Simulation summary

crystal & space group & system & functional & remark & volume per atom [Å³/atom] \\
\hline
Ca3Zn4As4 & Immm & - & PET-OMAD-S (machine-learned potential) & - & 20.0 \\
CdSiN$_2$ & R3m & at 16 GPa & rSCAN & - & 11.2 \\
Si$_2$CGe & P3m1 & -0.75% uniaxial strain along [0001] & CHGNet 0.3.0 (machine-learned potential) & doubtful: it relaxed to a cell whose proportions differ from the given one's by over 8% & 14.5 \\
MoWGe$_2$Si$_2$ & Cm & -1.2% biaxial strain in the (010) plane & DFT (r2SCAN) & - & 14.0 \\